Simulation summary

MACE-MPA-0 (machine-learned potential) predicts that Hf2NbRh6Zn3 (Immm) (-2.25% uniaxial strain along [010], other dimensions held) has a lowest optical phonon at the zone centre (negative if imaginary) of 57.53 cm⁻¹.